First-principles data

ordered In0.875Ga0.125P0.375As0.625 [P1], neutral As_In center (site 6 of 7), 32-atom cell, from the pure elements; rev-vdW-DF2 (remark: doubtful: it includes the strain energy of another functional's geometry); formation enthalpy 1.6 eV
Hf2Ta2WC5 [R-3m], neutral V_W center, 40-atom cell, from the pure elements; PET-OMAD-S (machine-learned potential); formation enthalpy 2.2 eV
LuScS2Br2, neutral Lu_Sc center in a sheet, 36-atom cell, from the pure elements; SevenNet-l3i5+D3(BJ) (machine-learned potential); formation enthalpy -0.5 eV
Mg5Rh2Pt [Pbam], neutral Rh-on-Pt antisite, 32-atom cell, from the pure elements; DFT-PBEsol; formation enthalpy 0.8 eV
FrAg2CuSe2 [C2/m], neutral Ag-on-Cu antisite, 24-atom cell, from the pure elements; DFT-PBEsol; formation enthalpy 0.0 eV
Pt12AuSb3 [P4/mmm], neutral Sb_i center, 32-atom cell, from the pure elements; DFT (LDA) (remark: doubtful: it includes the strain energy of another functional's geometry); formation enthalpy 6.2 eV
Ba2Au3Sn4Ge [P-4m2], neutral V_Au center (4-fold site), 30-atom cell, from the pure elements; SCAN+rVV10 (remark: doubtful: it includes the strain energy of another functional's geometry); formation enthalpy 1.3 eV
Y2Ge2Bi [P4/mbm], neutral V_Ge center, 30-atom cell, from the pure elements; r2SCAN+rVV10+SOC; formation enthalpy 0.7 eV
Zr3InCN [P-3m1], neutral Zr vacancy (next to 3 C), 36-atom cell, from the pure elements; DFT (r2SCAN); formation enthalpy 5.3 eV
Ca2LaCu4Ga2 [C2/m], neutral Ca vacancy, 27-atom cell, from the pure elements; DFT-PBEsol; formation enthalpy 2.3 eV
Cd3Zn4Te7 [P1], neutral V_Cd center (site 3 of 3), 42-atom cell, from the pure elements; DFT-PBEsol; formation enthalpy 2.3 eV
LaNi4Zn2 [I4/mmm], neutral Ni_Zn center, 28-atom cell, from the pure elements; MACE-MPA-0 (machine-learned potential); formation enthalpy 0.4 eV